Q: What does r²SCAN give for V₈RbO₁₆ (P1̄)?
A: The largest single-site spin moment (m_max) is 1.390 μ_B.